DFT results

1. BiCa, (10-10) film, thickness t ≈ 13 Å: GGA-PBEsol (remark: doubtful) WF 2.8 eV
2. (110)-oriented Rh8Ti surface [I4/mmm, tetragonal], 22.8 Å thick film: HSE06 WF 4.8 eV
3. Ti4FeRh [P4/mmm], (101) surface, 5.7 Å film: r²SCAN+rVV10 WF 3.3 eV
4. (001)-oriented TaTiSb surface [I4/mmm, tetragonal], 14.3 Å thick film: GGA-PBEsol WF 3.6 eV